First-principles data

1. AuSn (space group P21/m, no. 11), 197Au Mössbauer resonance: DFT (r2SCAN) QS(Au) 0.81 mm/s, electric field gradient Vzz at Au 7.06 ×10²¹ V/m², electric field gradient asymmetry η at the gold nucleus 0.69